DFT results

* NiFe (No. 123): DFT-LDA N(E) within ~0.2 eV of EF 1.255 states/eV per atom, near-EF spin polarization -26.62 %, maximum atom-resolved spin moment 2.204 Bohr magnetons [lab value: Fe0.5Ni0.5 (alloy, Fm-3m): ordered moment 2.54 μB (single crystal, for Fe, 300 K, disordered, neutron scattering)]
* B2 CoAl, lattice fixed to that of CoFe: DFT (PBE) (remark: without LO-TO splitting) highest optical phonon frequency at Γ 334 cm-1
* InGaN2 (P3m1), -1.5% uniaxial strain along [11-20], other dimensions held: MACE-MPA-0 (machine-learned potential) frequency of the lowest Γ-point optical mode (negative values denote imaginary frequencies) 99.27 cm-1
* B6O (R-3m), -0.8% uniaxial strain along [1-100]: DFT (PBEsol) average strain perpendicular to the loading direction 0.127 %
* Ga8PAs6Sb (No. 25): DFT (PBEsol) distance from Ga to its farthest first-shell neighbor 2.590 Å
* HfSnO4 (P21/c): MACE-MPA-0+D3(BJ) (machine-learned potential) enthalpy of formation -2.81 eV/atom
* ilmenite-type NaNbO3 (R-3): GW (G0W0 from PBE) theoretical band gap 6.05 eV [lab value: NaNbO3 (Pbcm): band gap 3.4 eV (approximate typical value)]
* Sn3PbS2Se2, 2D form, in-plane strain: +1.5%, biaxial: DFT (PBEsol) avg. NN distance rNN 2.639 Å, thickness t measured between outermost atomic centres 2.834 Å, shortest bond length from Pb to its first coordination sphere 2.650 Å, distance from Pb to its farthest first-shell neighbor 3.102 Å
* WMoSe4, 2D form: DFT (PBEsol) mean 2D Young's modulus 119.2 N/m
* Mg3Ag4In (No. 166), (0001) biaxial strain, ε = -0.5%: r2SCAN meta-GGA average volume per atom 18.2 Å^3/atom
* MnPO4 (No. 63): DFT (PBE) enthalpy of formation -1.99 eV/atom
* Sn4SeTe3 (No. 123), (001) biaxial strain, ε = -4.5%: DFT (PBEsol) a-axis length 4.189 Å, c lattice constant 12.48 Å, ρ_calc 7.103 g cm⁻³, avg. NN distance rNN 2.964 Å, shortest bond length from Te to its first coordination sphere 2.962 Å, distance from Te to its farthest first-shell neighbor 3.254 Å
* Mo4SSe7 (No. 156), (0001) biaxial strain, ε = -2%: PET-MAD-S 1.6+D3(BJ) (machine-learned potential) average volume per atom 19.7 Å^3/atom
* GeSi4 (Cm): PBE0@PBE theoretical Eg^dir 2.137 eV
* InSc2AlN4 (P3m1): MACE-MPA-0 (machine-learned potential) average volume per atom 13.9 Å^3/atom
* WTi3Si4 (Pmm2): DFT (PBE) average volume per atom 14.9 Å^3/atom
* GaAl2NP2 (No. 156): PET-MAD-S 1.6 (machine-learned potential) average volume per atom 16.9 Å^3/atom
* MnFe2Al (I4/mmm): DFT (PBEsol) maximum atom-resolved spin moment 2.155 Bohr magnetons
* wurtzite BeO: r2SCAN meta-GGA theoretical Eg^dir 8.339 eV [lab value: band gap 10.6 eV]
* TiPt7Si5Ge3 (No. 6), +2.25% strain applied along the [100] axis: DFT (PBEsol) (remark: doubtful) distance from Pt to its farthest first-shell neighbor 3.100 Å
* corundum V2O3 (No. 167): revTPSS maximum atom-resolved spin moment 1.057 Bohr magnetons [lab value: ordered moment 1.2 μB (for V)]
* Co5Cu3 (P-6m2), -2.4% biaxial strain in the (0001) plane: DFT (PBE) perpendicular strain ε⊥ along the (0001) normal 1.498 %
* BaTiO3 (Pm-3m), on the lattice of SrTiO3: DFT (PBEsol) G_VRH 142.1 GPa, Young's modulus (Voigt–Reuss–Hill average) 355.9 GPa, C11 423.9 GPa, C12 147.5 GPa, C44 144.7 GPa [lab value: unstrained BaTiO3 (P4mm): shear modulus 38 GPa (ceramic, 298 K, about 99% dense, ultrasonic); unstrained BaTiO3 (cubic, Pm-3m): Young's modulus 120 GPa (ceramic, above Tc), C11 214 GPa, C12 140 GPa, C44 108 GPa (single crystal, paraelectric phase)]
* MoFeB (Fmmm): DFT (PBE) average volume per atom 10.8 Å^3/atom